Calculated properties

Q: What does PW91 give for gallium aluminum antimonide (Ga2Al3Sb5) [I-4m2, No. 119] (at p = 6 GPa)?
A: The mean electron mass is 0.29 electron masses.